{"compound": "amorphous 5:1:6 indium-gallium-zinc oxide", "system": "O atom (bonded to 1 In, 1 Ga and 2 Zn; 3.39 Å from the defect) at an O vacancy holding two H (charge +2; as one H on metal and a hydroxyl; the missing O was bonded to 4 Zn; nearest metals Zn at 1.9 Å, Zn at 1.9 Å, Zn at 2.0 Å, Zn at 2.0 Å and Ga at 3.6 Å)", "method": "HSE06 on r²SCAN geometries", "remark": "such values missed their lab check; a learned potential made the glass", "oxygen-17 quadrupolar coupling C_Q [MHz]": -1.40}
{"compound": "Al(C2H5)2Cp adsorbed on Al/Ru-terminated RuAl(110)", "method": "rev-vdW-DF2", "remark": "an adsorbate's ring lies on the surface, and has nearly left its metal", "intra-adsorbate Al–H bond length [Å]": 1.97}
{"compound": "5-layer MoSe2 multilayer stacked AbA BcB CaC AbA CaC from the bottom up", "system": "stacking order: bottom → top, anions: uppercase", "method": "r²SCAN+rVV10", "remark": "not checked against measurements", "energy of the conduction band bottom at 0.56 of the Γ-to-K line with the top-side vacuum level set to zero [eV]": -4.149, "share of the CBM partial charge density in layer 1 from the bottom [%]": 24, "share of the CBM partial charge density in layer 2 from the bottom [%]": 39, "share of the CBM partial charge density in layer 3 from the bottom [%]": 25, "share of the CBM partial charge density in layer 4 from the bottom [%]": 9, "share of the CBM partial charge density in layer 5 from the bottom [%]": 3}
{"compound": "amorphous Ga-Zn oxide (Ga:Zn = 2:1)", "system": "O atom (neighbours Ga at 1.84 Å (which has 5 O), Ga at 1.86 Å (4 O), Ga at 1.96 Å (3 O); 2.85 Å from the defect) at an O vacancy (charge 0; the missing O was bonded to 3 Ga; nearest metals Ga at 1.5 Å, Ga at 1.9 Å, Ga at 2.2 Å, Ga at 3.1 Å and Zn at 3.4 Å)", "method": "r²SCAN with a full core hole", "remark": "such values missed their lab check; a learned potential made the glass; includes a lasting rearrangement of the glass", "shift in the O K-edge absorption threshold with respect to the same atom without the defect [eV]": -0.82, "O K-edge absorption centroid shift relative to the same atom without the defect [eV]": -0.07}
{"compound": "bond scission of adsorbed Al(C2H5)Cl that gives AlCl* and C2H5* on the Al-terminated (10-11) surface of Ni2Al3", "method": "r²SCAN+rVV10//rev-vdW-DF2", "remark": "this method puts whole depositions too far uphill", "energy of reaction with all species adsorbed separately [eV]": -0.41}
{"compound": "GaF3(01-12), fivefold site", "system": "reaction Ga* + 3 F* + 3 H2O(g) → Ga vacancy + Ga(OH)3(g) + 3 HF(g) at a top Ga atom (originally bonded to 5 F), simulation cell with a 2.01 nm² cross-section parallel to the surface", "method": "rev-vdW-DF2//r²SCAN+rVV10", "remark": "r2SCAN+rVV10 missed its lab check on which materials etch", "overall energy of reaction per atom etched [eV]": 4.35}
{"compound": "boron nitride", "space_group": "F-43m", "system": "defect pair of Mg on the B site and interstitial H, charge -1, spin 1/2, about C3v symmetry, nucleus: N with 4 B at 1.54 to 1.57 Å, 3.17 Å from the atom with the most spin, mean of 3 alike", "method": "DD-PBE0 on HSE06 geometries", "remark": "this charge is never the stable one", "isotropic ¹⁴N hfcc [MHz]": 6.04, "¹⁴N dipolar HFCC A_dip (A∥ = A_iso + 2A_dip) [MHz]": 0.53, "¹⁴N NQCC [MHz]": -0.53, "∫(ρ↑ − ρ↓) dV over the atom's Voronoi cell [electrons]": 0.009}
{"compound": "gallium arsenide", "space_group": "F-43m", "system": "substitutional B on the Ga site at the Ga core of the undissociated 60° dislocation, Burgers vector 1/2⟨110⟩, line along ⟨110⟩, glide plane (111), core structure: glide set, with a 5/7 ring and a single period, one defect per 16.0 Å of line", "method": "HSE06 on r²SCAN geometries", "remark": "the same calculation in r2SCAN missed its lab check in Si", "defect–dislocation binding energy at E_F = E_V + 0.17 eV, positive for attraction [eV]": 0.78, "defect–dislocation binding energy at E_F = E_V + 1.08 eV, positive for attraction [eV]": 0.78}
{"compound": "a-InZnO (In:Zn = 1:2)", "system": "In atom (with a share of the trapped electrons; neighbours O at 2.05, 2.13 and 2.23 Å; nearest metal Zn at 2.63 Å; 3.57 Å from the defect) at interstitial H (charge -1; as a hydroxyl; nearest metals Zn at 2.5 Å, In at 2.8 Å, Zn at 2.9 Å, Zn at 3.1 Å and In at 3.1 Å)", "method": "HSE06 ΔSCF on r²SCAN geometries", "remark": "not checked against measurements; a learned potential made the glass; it may ionize in a larger cell; metals trap two of the electrons, and in HSE06 such forms are almost never as stable as charge +1; without the cell's charged background, about 0.2 eV higher per unit of positive charge", "XPS chemical shift ΔE_b of the In 3d level relative to its mean in the defect-free film [eV]": -0.72}
{"compound": "tetragonal SrTiO3", "space_group": "I4/mcm", "system": "Pt on Ti's site, charge 0, atom: Sr with 12 O at 2.65 to 2.88 Å and 1 Pt at 3.38 Å, 3.4 Å from the defect", "method": "r²SCAN ΔSCF", "remark": "such values missed their lab check, which had only other elements", "Sr 3d XPS chemical shift relative to the defect-free host [eV]": 0.08, "Sr 3d BE shift due to initial-state effects, relative to the perfect lattice [eV]": 0.08, "core-hole screening component of the strontium 3d XPS chemical shift vs. the defect-free crystal [eV]": 0.00}
{"compound": "single Sn atom adsorbed on Rh(100)", "method": "DFT (PBEsol)", "remark": "the same calculation in r2SCAN+rVV10 missed its lab check on barriers", "hopping diffusion barrier E_hop along the lowest-barrier direction [eV]": 0.745}
{"compound": "an adatom of Mg on free-standing monolayer 2H-MoTe2", "method": "HSE06 hybrid DFT", "remark": "such sites, shapes and spins missed their lab check", "z(Mg) − z(outer atomic plane), charge state q = 0 [Å]": 2.80, "Bader net charge on magnesium in charge state 0 [e]": 0.30, "minimum Mg–Te distance for defect charge -1 [Å]": 3.34, "z(Mg) − z(outer atomic plane), charge state q = -1 [Å]": 2.66, "Bader net charge on magnesium in charge state -1 [e]": 0.29}
{"compound": "tantalum hemicarbide", "space_group": "P-3m1", "system": "Hf solute, chemical potentials bounded by the elemental phases or spontaneous vacancy formation, competing compounds not considered", "method": "optB86b-vdW on r²SCAN geometries", "remark": "the same calculation in r2SCAN missed its lab check", "Q (V_Ta mechanism, equilibrium, Ta-rich, from the most stable site) [eV]": 8.58, "equilibrium activation energy for diffusion by the Ta vacancy mechanism, relative to its most stable site (C-rich limit) [eV]": 7.58}
{"compound": "SiH3SiHSiH3* on iPr-DAD-precovered Si-terminated CoSi2(111) (0.7 iPr-DAD per nm²)", "system": "1.49 nm² cell, iPr-dad: 1,4-diisopropyl-1,4-diazabutadiene", "method": "RPBE//rev-vdW-DF2", "remark": "the same calculation in rev-vdW-DF2 missed its lab check on clean surfaces; a pose with a barely broken bond is lower; an adsorbed state may be short-lived", "energy of formation from SiH4(g) and H2(g) [eV]": -0.08}
{"compound": "silicon-I", "system": "defect pair of substitutional Au and substitutional Sn, charge 0, spin 1/2, about Cs symmetry, nucleus: Si with 4 Si at 2.36 Å, 3.82 Å from the atom with the most spin, mean of 2 alike", "method": "DD-PBE0 on HSE06 geometries", "∫(ρ↑ − ρ↓) dV over the atom's Voronoi cell [electrons]": 0.031}
{"compound": "fluorinated monoclinic HfO2(-111), with 18.3 F per nm²", "system": "O atom (bonded to C, and to Hf of the surface) of intact adsorbed acetone, coverage 0.76 per nm²", "method": "r²SCAN+rVV10", "remark": "the surface is metastable, as it has a lower form; a bond of the surface opens", "d(O–C) [Å]": 1.24, "O(adsorbate)-Hf(surface) bond distance [Å]": 2.17, "vertical offset Δz from the highest non-H atom of the pre-adsorption surface [Å]": 0.0}